First-principles data

Task: estimate the r²SCAN+U result for NiSn(PO4)2 (space group No. 11).
Answer: elastic modulus c46 2.5 GPa

Task: estimate the r²SCAN+rVV10 result for C9H13N5S2 (space group No. 2).
Answer: elastic modulus c44 3.4 GPa, elastic modulus c55 14.0 GPa, elastic modulus c66 7.3 GPa, elastic modulus c14 -0.3 GPa, elastic modulus c15 13.3 GPa and elastic modulus c16 -1.5 GPa

Q: What does r2SCAN give for NiInS2 (space group Cc)?
A: The elastic modulus c11 is 107 GPa, the elastic modulus c12 is 45.7 GPa, the elastic modulus c13 is 59.2 GPa, the elastic modulus c22 is 105 GPa, the elastic modulus c23 is 62.6 GPa and the elastic modulus c33 is 87.3 GPa.

Q: What does r2SCAN give for BaAu3Ga4 (space group No. 123)?
A: The elastic modulus c11 is 117 GPa, the elastic modulus c12 is 35.4 GPa, the elastic modulus c13 is 63.4 GPa, the elastic modulus c33 is 98.0 GPa, the elastic modulus c44 is 26.5 GPa and the elastic modulus c66 is 13.6 GPa.

Q: What does r²SCAN+rVV10 give for C10H6Cl4O2P2 (space group No. 4)?
A: The elastic modulus c11 is 16.0 GPa, the elastic modulus c12 is 9.9 GPa, the elastic modulus c13 is 7.9 GPa, the elastic modulus c22 is 19.5 GPa, the elastic modulus c23 is 7.5 GPa and the elastic modulus c33 is 16.8 GPa.

Task: estimate the r2SCAN result for RbSi (space group No. 142).
Answer: elastic modulus c11 28.0 GPa, elastic modulus c12 11.2 GPa, elastic modulus c13 11.1 GPa, elastic modulus c33 31.1 GPa, elastic modulus c44 10.5 GPa and elastic modulus c66 11.4 GPa

Task: estimate the r²SCAN+rVV10 result for CaHPO4·2H2O (space group No. 9).
Answer: elastic modulus c11 115 GPa, elastic modulus c12 32.9 GPa, elastic modulus c13 24.0 GPa, elastic modulus c22 101 GPa, elastic modulus c23 52.1 GPa and elastic modulus c33 81.4 GPa

Task: estimate the r2SCAN result for ZrIn (space group P4/mmm).
Answer: elastic modulus c11 172 GPa, elastic modulus c12 56.7 GPa, elastic modulus c13 75.9 GPa, elastic modulus c33 147 GPa, elastic modulus c44 84.6 GPa and elastic modulus c66 33.0 GPa

Task: estimate the r²SCAN+U result for CrTa2O5N (space group No. 1).
Answer: elastic modulus c44 118 GPa, elastic modulus c55 118 GPa, elastic modulus c66 221 GPa, elastic modulus c14 0.2 GPa, elastic modulus c15 -2.2 GPa and elastic modulus c16 -0.7 GPa

Task: estimate the r²SCAN+rVV10 result for Sr3Ge2As4 (space group P21/c).
Answer: elastic modulus c11 86.2 GPa, elastic modulus c12 22.8 GPa, elastic modulus c13 33.9 GPa, elastic modulus c22 88.0 GPa, elastic modulus c23 33.9 GPa and elastic modulus c33 83.5 GPa

Q: What does r2SCAN give for VS (space group No. 63)?
A: The elastic modulus c44 is 102 GPa, the elastic modulus c55 is 104 GPa and the elastic modulus c66 is 49.9 GPa.

Task: estimate the r2SCAN result for LiSbS2 (space group No. 148).
Answer: elastic modulus c15 -3.4 GPa